Simulation summary

B4S7Sn (No. 31) by r²SCAN -> elastic stiffness C11 116 GPa, elastic stiffness C12 30.6 GPa, elastic stiffness C13 18.8 GPa, elastic stiffness C22 152 GPa, elastic stiffness C23 9.3 GPa, elastic stiffness C33 149 GPa
Lu15O24Y (No. 5) by r²SCAN -> elastic stiffness C11 266 GPa, elastic stiffness C12 120 GPa, elastic stiffness C13 100 GPa, elastic stiffness C22 247 GPa, elastic stiffness C23 121 GPa, elastic stiffness C33 267 GPa
C12H6N4O2Zn (No. 7) by r2SCAN+rVV10 and r2SCAN -> elastic stiffness C44 12.3 GPa, elastic stiffness C55 9.2 GPa, elastic stiffness C66 18.3 GPa, elastic stiffness C15 -4.8 GPa, elastic stiffness C25 -12.5 GPa, elastic stiffness C35 -8.3 GPa
BLa3O9W (No. 173) by r²SCAN -> elastic stiffness C11 174 GPa, elastic stiffness C12 64.9 GPa, elastic stiffness C13 33.1 GPa, elastic stiffness C33 109 GPa, elastic stiffness C44 46.6 GPa
Ge4O9Sr (No. 150) by r²SCAN -> elastic stiffness C11 147 GPa, elastic stiffness C12 71.6 GPa, elastic stiffness C13 64.9 GPa, elastic stiffness C33 208 GPa, elastic stiffness C44 43.0 GPa, elastic stiffness C14 5.8 GPa
BiO4Ru (No. 7) by r2SCAN and PBEsol+U -> elastic stiffness C44 108 GPa, elastic stiffness C55 49.1 GPa, elastic stiffness C66 28.8 GPa, elastic stiffness C15 24.3 GPa, elastic stiffness C25 -15.0 GPa, elastic stiffness C35 25.5 GPa
As4BeSn2Zn (No. 121) by r²SCAN -> elastic stiffness C11 106 GPa, elastic stiffness C12 46.4 GPa, elastic stiffness C13 47.6 GPa, elastic stiffness C33 100 GPa, elastic stiffness C44 51.9 GPa, elastic stiffness C66 51.4 GPa
BiNb3O24P6 (No. 146) by r²SCAN -> elastic stiffness C11 104 GPa, elastic stiffness C12 30.5 GPa, elastic stiffness C13 41.5 GPa, elastic stiffness C33 70.5 GPa, elastic stiffness C44 44.9 GPa, elastic stiffness C14 -14.9 GPa
AsGaO4 (No. 20) by r²SCAN -> elastic stiffness C11 31.0 GPa, elastic stiffness C12 13.7 GPa, elastic stiffness C13 8.6 GPa, elastic stiffness C22 33.2 GPa, elastic stiffness C23 10.6 GPa, elastic stiffness C33 37.6 GPa
NbO5Ta (No. 9) by r²SCAN -> elastic stiffness C11 252 GPa, elastic stiffness C12 111 GPa, elastic stiffness C13 109 GPa, elastic stiffness C22 205 GPa, elastic stiffness C23 55.7 GPa, elastic stiffness C33 165 GPa
CaMg2WN4 (Pmn21) by r²SCAN -> elastic stiffness C44 50.7 GPa, elastic stiffness C55 71.7 GPa, elastic stiffness C66 64.2 GPa
As3Ga5S3 (No. 25) by r²SCAN -> elastic stiffness C11 123 GPa, elastic stiffness C12 11.1 GPa, elastic stiffness C13 32.7 GPa, elastic stiffness C22 113 GPa, elastic stiffness C23 31.4 GPa, elastic stiffness C33 77.4 GPa